Relaxed structures from a DFT study of interstitial N in InAlP2 (P-4m2)

They can include metastable forms and reference structures, such as a clean host or a free molecule. Learned potentials proposed many of the starting structures, and made any amorphous part.

A periodic cell (Al12In12NP24, charge +1, net moment 2 μB), relaxed in DD-RSH-CAM with forces of up to 0.41 eV/Å left:
49
Lattice="-4.0164 -8.0328 -5.6938 4.0164 -8.0328 5.6938 -8.0328 4.0164 5.6938" pbc="T T T"
Al -2.044 -10.083 -2.884
Al -6.045 -6.044 -2.884
P -2.071 -12.092 -1.59
P -2.031 -8.083 -1.615
P -6.074 -8.001 -1.565
P -6.045 -4.09 -1.566
P -2.039 -4.075 -1.61
In -4.031 -8.1 -0.079
In -8.053 -4.054 -0.02
In -4.017 -4.082 -0.042
In -0.057 -4.093 -0.046
In -3.878 -12.05 0.152
P -0.034 -14.119 1.506
P -0.023 -10.108 1.494
P -8.065 -6.056 1.535
P -4.06 -6.114 1.469
P -0.004 -6.134 1.456
P -4.058 -2.063 1.506
P -0.028 -2.076 1.502
P -8.054 -2.047 1.524
P -4.027 -10.015 1.589
Al -2.031 -6.384 2.657
Al -2.046 -1.807 2.695
Al -1.996 -10.153 2.834
Al 1.975 -10.108 2.8
Al -6.037 -6.101 2.798
Al 1.932 -6.082 2.844
Al -10.071 -2.059 2.793
Al -6.053 -2.035 2.82
Al -6.051 -10.09 2.851
N -2.048 -4.955 3.752
P -6.042 -12.098 4.119
P -2.031 -8.207 4.128
P -6.057 -8.08 4.11
P 1.987 -8.101 4.093
P -6.009 -4.075 4.064
P -6.067 -0.036 4.112
P -2.039 -3.534 4.434
In -8.063 -8.101 5.648
In -0.012 -8.09 5.636
In -8.038 -4.119 5.596
In -4.049 -8.087 5.651
In -4.077 -0.01 5.671
In -4.231 -3.995 5.843
P -4.033 -6.087 7.215
P -0.037 -6.106 7.22
P -4.072 -1.961 7.297
Al -2.036 -6.061 8.525
In -4.041 -4.071 11.34

A periodic cell (Al12In12NP24, net moment 1 μB), relaxed in DD-RSH-CAM with forces of up to 0.45 eV/Å left:
49
Lattice="-4.0164 -8.0328 -5.6938 4.0164 -8.0328 5.6938 -8.0328 4.0164 5.6938" pbc="T T T"
N -4.025 -6.024 -3.202
Al -5.793 -6.018 -2.624
Al -2.252 -6.018 -2.637
P -2.092 -12.013 -1.683
P -6.025 -8.069 -1.462
P -2.005 -8.076 -1.497
P -6.043 -3.966 -1.453
P -2.006 -3.96 -1.493
In -3.968 -12.083 0.029
In 0.013 -8.046 0.02
In -8.09 -3.965 0.041
In 0.005 -3.998 0.027
In -4 -8.068 0.057
In -4.008 -3.944 0.051
P -0.022 -14.059 0.836
P 0.001 -10.087 1.532
P -8.048 -6.005 1.54
P -3.986 -6.001 1.533
P -0.014 -6.026 1.549
P -0.056 -1.961 1.542
P -3.984 -10.075 1.582
P -8.254 -1.99 1.626
P -4.08 -1.972 1.618
Al -6.021 -10.054 2.807
Al -10.078 -5.973 2.791
Al -6.002 -5.985 2.79
Al -6.148 -1.994 2.849
Al -1.985 -10.052 2.882
Al -2.008 -6.032 2.87
Al -2.046 -1.995 2.883
P -5.953 -12.104 4.023
P 1.936 -8.088 4.01
P -5.96 -8 4.03
P -6.039 -4.008 4.127
P -6.043 0.011 4.133
P -1.986 -8.041 4.172
P -1.969 -4.023 4.154
In -8.052 -7.812 5.412
In -4.033 -8.069 5.696
In 0.048 -8.035 5.714
In -4.008 -4.031 5.661
In -4.051 0.001 5.707
P -3.948 -6.041 7.215
P -4.019 -2.027 7.222
P 0.242 -6.049 7.282
Al -5.995 -6.08 8.466
Al -1.871 -6.071 8.457
Al -6.028 -2.019 8.492
In -4.023 -4.246 11.105

A periodic cell (Al12In12NP24, charge -1), relaxed in DD-RSH-CAM with forces of up to 0.39 eV/Å left:
49
Lattice="-4.0164 -8.0328 -5.6938 4.0164 -8.0328 5.6938 -8.0328 4.0164 5.6938" pbc="T T T"
Al -2.064 -6.088 -2.835
Al -6.036 -5.917 -2.83
P -2.02 -12.103 -1.625
P -2.042 -8.099 -1.563
P -6.058 -7.99 -1.621
P -2.042 -4.047 -1.583
In -4.082 -8.089 -0.04
In -8.031 -4.024 -0.048
In -4.054 -4.009 -0.037
In -0.031 -4.042 -0.026
P -4.09 -10.173 1.382
P 0.037 -10.141 1.42
P -0.035 -14.077 1.526
P -8.045 -6.053 1.5
P -4.07 -6.053 1.455
P 0.009 -6.069 1.477
P -0.027 -2.028 1.519
P -8.089 -2.088 1.601
P -4.011 -2.07 1.59
Al -2.042 -9.949 2.565
Al -2.037 -6.355 2.684
Al -6.022 -10.108 2.761
Al 1.949 -10.053 2.845
Al -10.057 -6.061 2.798
Al -6.026 -6.075 2.791
Al -6.039 -2.05 2.84
Al -2.009 -2.023 2.87
N -2.031 -8.214 3.027
P -2.03 -4.118 3.94
P -6.056 -12.063 4.131
P -2.018 -11.882 4.077
P -5.978 -8.108 4.06
P 1.925 -8.049 4.138
P -6.014 -4.075 4.091
P -6.05 -0.03 4.119
P -2.048 -7.612 4.622
In -0.092 -4.136 5.532
In -8.007 -8.118 5.579
In -8.016 -4.07 5.642
In -3.949 -4.093 5.589
In 3.966 -8.056 5.663
In -4.023 -0.046 5.658
In -4.148 -8.06 5.844
In 0.05 -8.036 5.859
P -4.026 -2.084 7.176
P -4.073 -5.988 7.301
P 0.001 -5.966 7.301
Al -2.034 -6.039 8.544
Al -6.038 -2.059 8.476

A periodic cell (Al12In12NP24, charge -3), relaxed in DD-RSH-CAM with forces of up to 0.17 eV/Å left:
49
Lattice="-4.0164 -8.0328 -5.6938 4.0164 -8.0328 5.6938 -8.0328 4.0164 5.6938" pbc="T T T"
Al -6.101 -5.948 -2.818
P -2.011 -11.894 -1.706
P -2.058 -4.185 -1.697
P -6 -8.033 -1.582
P -6.162 -3.995 -1.455
P -2.001 -8.036 -1.341
In -3.927 -12.045 -0.062
In -0.095 -12.011 -0.069
In -0.113 -4.086 -0.096
In -4.012 -4.021 -0.086
In -7.988 -8.025 -0.004
In -4.037 -8.01 0.071
In 0.022 -8.046 0.105
In -11.851 -4.031 0.173
In -8.267 -3.996 0.2
P -0.187 -13.938 1.532
N -10.072 -4.013 1.453
P -0.136 -2.172 1.519
P -4.009 -2.03 1.541
P -4.013 -10.057 1.551
P 0.014 -10.074 1.593
P -7.864 -6.113 1.588
P -3.978 -5.976 1.589
P 0.055 -6.008 1.581
P -7.902 -1.889 1.606
Al -10.057 -5.538 2.497
Al -10.081 -2.493 2.505
Al -6.023 -10.062 2.813
Al -1.958 -6.017 2.85
Al -2.029 -2.05 2.844
Al -2.009 -10.081 2.875
Al 1.998 -10.098 2.928
Al -5.951 -6.054 2.904
Al 2.031 -5.99 2.929
Al -5.968 -1.966 2.88
P -6.026 -12.059 3.997
P -1.956 -8.033 4.129
P -5.997 -8.078 4.177
P 2.124 -8.046 4.162
P -6.028 -4.007 4.174
P -2.022 -4.031 4.189
P -6.008 0.041 4.171
In -3.962 -8.03 5.691
In 0.098 -8.05 5.668
In -4.028 -4.023 5.741
P -0.029 -6.03 7.204
P -4.03 -1.993 7.244
P -4.062 -6.042 7.251
Al -2.028 -6.022 8.485

A periodic cell (Al12In12NP24, charge +3), relaxed in DD-RSH-CAM with forces of up to 0.40 eV/Å left:
49
Lattice="-4.0164 -8.0328 -5.6938 4.0164 -8.0328 5.6938 -8.0328 4.0164 5.6938" pbc="T T T"
P -4.036 -6.067 -3.086
Al -6.694 -6.059 -2.608
P -2.034 -12.117 -1.62
P -6.006 -8.052 -1.643
P -2.023 -8.092 -1.596
P -5.985 -4.065 -1.635
P -2.006 -4.075 -1.613
In -4.024 -8.034 0.007
In -8.044 -4.09 -0.009
In -4.004 -4.103 0.012
N -0.001 -14.098 1.072
P -7.839 -2.029 1.427
P -0.024 -10.188 1.511
P -4.033 -10.082 1.47
P -8.002 -6.077 1.519
P -0.011 -6.067 1.49
P -3.97 -2.05 1.473
P 0.028 -1.95 1.509
P -4.021 -6.071 1.556
Al -6.018 -10.071 2.773
Al -2.047 -10.068 2.756
Al -10.006 -6.088 2.784
Al -6.024 -6.072 2.841
Al -1.994 -6.061 2.807
Al -5.913 -2.06 2.819
Al -1.994 -2.06 2.759
Al -9.397 -2.073 3.116
P -5.991 -12.057 4.088
P -6.002 -8.105 4.098
P -2.007 -8.085 4.058
P 1.985 -8.064 4.078
P -6.034 -4.059 4.1
P -2.023 -4.041 4.062
P -6.016 -0.029 4.079
In -8.035 -8.102 5.56
In -0.025 -8.108 5.612
In -3.992 -8.019 5.619
In -4.013 -4.048 5.626
In -0.031 -4.013 5.6
In -7.984 -4.103 5.706
In -4.059 -0.056 5.691
In -7.965 -0.002 5.704
P -0.21 -6.056 7.098
P -4.073 -6.047 7.179
P -4.008 -2.068 7.195
Al -6.038 -6.061 8.468
Al -2.127 -6.049 8.499
Al -6.029 -2.057 8.459
In -4.015 -4.034 11.254

A periodic cell (Al12In12NP24, charge -2, net moment 1 μB), relaxed in DD-RSH-CAM with forces of up to 0.25 eV/Å left:
49
Lattice="-4.0164 -8.0328 -5.6938 4.0164 -8.0328 5.6938 -8.0328 4.0164 5.6938" pbc="T T T"
Al -6.095 -5.985 -2.835
P -2.005 -11.889 -1.69
P -2.034 -4.183 -1.679
P -6.005 -8.029 -1.563
P -6.11 -4.01 -1.5
P -2.005 -8.032 -1.304
In -3.927 -12.047 -0.06
In -0.088 -12.022 -0.058
In -3.991 -4.021 -0.078
In -0.095 -4.049 -0.073
In -8.014 -8.03 -0.008
In -4.051 -8.015 0.095
In 0.029 -8.032 0.13
In -11.907 -4.015 0.082
In -8.2 -4.015 0.089
P -0.148 -13.979 1.536
N -10.065 -4.007 1.492
P -0.102 -2.092 1.528
P -4.016 -2.03 1.54
P -4.014 -10.071 1.56
P 0.027 -10.083 1.596
P -7.897 -6.078 1.569
P -3.988 -5.968 1.591
P 0.05 -5.979 1.594
P -7.933 -1.956 1.579
Al -10.036 -5.571 2.577
Al -10.078 -2.451 2.585
Al -6.028 -10.051 2.809
Al -2.032 -2.024 2.847
Al -2.002 -10.07 2.863
Al 2.008 -10.107 2.927
Al -5.965 -6.034 2.898
Al -1.969 -6.018 2.857
Al 2.029 -5.972 2.928
Al -5.98 -1.999 2.875
P -6.033 -12.063 3.999
P -1.968 -8.039 4.136
P 2.098 -8.042 4.139
P -6.022 -8.065 4.163
P -6.036 -4.012 4.187
P -2.005 -4.019 4.169
P -6.027 0.021 4.154
In 0.084 -8.055 5.667
In -3.988 -8.047 5.683
In -4.011 -4.026 5.726
P -4.059 -6.052 7.244
P -0.028 -6.035 7.2
P -4.037 -1.999 7.244
Al -2.027 -6.038 8.48

A periodic cell (Al12In12NP24, charge -1), relaxed in HSE06 with forces of up to 0.10 eV/Å left:
49
Lattice="-4.0164 -8.0328 -5.6938 4.0164 -8.0328 5.6938 -8.0328 4.0164 5.6938" pbc="T T T"
N -3.836 -6.001 -3.031
Al -5.699 -6 -2.706
Al -2.098 -5.993 -2.571
P -2.045 -11.994 -1.608
P -5.987 -8.035 -1.472
P -5.997 -3.967 -1.455
P -1.912 -8.071 -1.421
P -1.919 -3.926 -1.405
In -8.008 -8.009 0.027
In -3.964 -8.042 0.049
In -3.945 -12.103 0.093
In -8.031 -3.962 0.05
In 0.069 -3.955 0.114
In -3.973 -3.943 0.056
P -0.4 -14.028 1.06
P 0.03 -10.1 1.576
P -3.963 -10.045 1.591
P -8.009 -5.993 1.57
P -3.956 -5.991 1.561
P 0.027 -6.012 1.59
P -8.147 -1.982 1.646
P -4.021 -1.963 1.63
P 0.013 -1.907 1.584
Al -5.968 -5.982 2.833
Al -5.982 -10.035 2.856
Al -1.967 -10.039 2.906
Al -10.027 -5.959 2.859
Al -1.975 -6.014 2.903
Al -6.073 -1.977 2.891
Al -1.989 -1.979 2.908
P -5.963 -12.061 4.113
P 1.963 -8.052 4.088
P -5.939 -7.989 4.096
P -1.961 -8.025 4.203
P -5.992 -3.998 4.174
P -1.942 -4.004 4.191
P -6.016 0.031 4.189
In -8.008 -7.921 5.524
In -3.994 -8.042 5.735
In -3.969 -3.999 5.709
In 0.059 -7.971 5.779
In -7.951 -4.04 5.789
P -4.008 -6.011 7.252
P -3.989 -1.992 7.268
P 0.089 -6.025 7.39
Al -1.974 -6.028 8.517
Al -6.007 -6.048 8.555
Al -6.003 -1.992 8.558
In -4.01 -4.082 11.23

A periodic cell (Al12In12NP24, charge -1), relaxed in DD-RSH-CAM with forces of up to 0.14 eV/Å left:
49
Lattice="-4.0164 -8.0328 -5.6938 4.0164 -8.0328 5.6938 -8.0328 4.0164 5.6938" pbc="T T T"
N -3.841 -6.001 -3.028
Al -5.694 -6 -2.702
Al -2.109 -5.993 -2.574
P -2.044 -11.995 -1.613
P -5.986 -8.036 -1.477
P -5.997 -3.967 -1.46
P -1.913 -8.07 -1.429
P -1.92 -3.926 -1.413
In -8.009 -8.008 0.026
In -3.964 -8.044 0.05
In -3.941 -12.106 0.096
In -8.033 -3.962 0.051
In 0.067 -3.955 0.114
In -3.973 -3.94 0.056
P -0.396 -14.027 1.067
P 0.029 -10.099 1.582
P -3.962 -10.046 1.597
P -8.009 -5.993 1.575
P -3.955 -5.99 1.565
P 0.026 -6.012 1.596
P -4.024 -1.962 1.637
P 0.011 -1.907 1.59
P -8.155 -1.982 1.652
Al -5.967 -5.981 2.831
Al -5.982 -10.035 2.855
Al -1.966 -10.038 2.907
Al -10.028 -5.961 2.858
Al -1.976 -6.015 2.904
Al -6.077 -1.977 2.89
Al -1.99 -1.98 2.909
P -5.962 -12.062 4.105
P 1.964 -8.051 4.083
P -5.937 -7.988 4.088
P -1.958 -8.025 4.2
P -5.992 -3.998 4.167
P -1.938 -4.005 4.187
P -6.017 0.031 4.182
In -8.005 -7.92 5.524
In -3.994 -8.043 5.735
In -3.969 -3.999 5.707
In 0.062 -7.97 5.782
In -7.951 -4.039 5.788
P -4.007 -6.011 7.257
P -3.99 -1.992 7.272
P 0.095 -6.027 7.401
Al -1.973 -6.029 8.514
Al -6.007 -6.046 8.554
Al -6.003 -1.992 8.557
In -4.008 -4.083 11.23

A periodic cell (Al12In12NP24, atomic moments summing to 0.5 μB), relaxed in r2SCAN with forces of up to 0.16 eV/Å left:
49
Lattice="-4.0164 -8.0328 -5.6938 4.0164 -8.0328 5.6938 -8.0328 4.0164 5.6938" pbc="T T T"
In -4.027 -8.021 -5.651
Al -2.048 -6.048 -2.777
Al -6.004 -5.911 -2.771
P -1.996 -12.061 -1.582
P -6.04 -8.034 -1.59
P -2.02 -8.063 -1.523
P -2.027 -4.008 -1.529
In -4.068 -8.052 -0.029
In -8.01 -8.035 0.006
In -8.003 -3.972 0
In -4.055 -3.944 -0.018
P -4.073 -10.087 1.457
P 0.042 -10.054 1.491
P -8.013 -6.012 1.534
P -4.063 -6.007 1.452
P 0.047 -6.031 1.47
P -0.011 -14.036 1.583
P 0.002 -2.013 1.575
P -8.077 -2.05 1.663
P -3.976 -2.058 1.668
Al -2.025 -9.82 2.622
Al -2.011 -6.258 2.615
Al -6.015 -10.066 2.836
Al -10.021 -6.023 2.837
Al -6.004 -6.031 2.823
Al 1.958 -10.016 2.91
Al -1.972 -2.115 2.915
Al -6.023 -2 2.889
N -2.015 -8.038 3.179
P -2.01 -11.822 4.1
P -5.995 -8.048 4.118
P -1.991 -4.244 4.082
P -5.979 -4.035 4.119
P -6.033 -12.03 4.19
P 1.975 -8.004 4.184
P -6.016 0.012 4.162
P -2.011 -8.019 4.836
In -0.007 -4.093 5.641
In -7.983 -4.034 5.645
In -8.019 -8.055 5.665
In -3.97 -4.064 5.673
In -8.032 0.026 5.687
In -4.242 -8.018 5.939
In 0.209 -8.01 5.973
P -4.004 -2.034 7.226
P -4.062 -5.958 7.365
P 0.027 -5.943 7.37
Al -6.022 -2.015 8.519
Al -2.016 -6.005 8.603
